chalcopyrite InGaAs2, temperature: 300, bands: hse06, doping: 19 by Boltzmann transport at a constant relaxation time (r2SCAN's bands fitted to HSE06's, with spin-orbit coupling) → CRTA Seebeck coefficient α at nh = 10¹⁹ cm⁻³ and T = 300 K 246 μV/K, conductivity effective mass m*c for 10¹⁹ cm⁻³ p-type doping at 300 K 0.43 m_0, Nv*K* (p-type, 10¹⁹ cm⁻³, 300 K) 1.9, maximum p-type power factor at 300 K (τ = 10 fs) 5.5 μW/(cm K²), (S²σ)_max for hole doping along the highest-PF axis (CRTA, τ = 10 fs, T = 300 K) 5.6 μW/(cm K²), best-to-worst-axis S²σ ratio at 300 K, at the hole concentration that maximizes the best-axis S²σ 1.0